MgNiIn$_4$Al$_4$F$_{30}$ (space group P$\bar{1}$, triclinic), non-spin-polarized
functional: r2SCAN+rVV10
atomic volume: 12 Å³/atom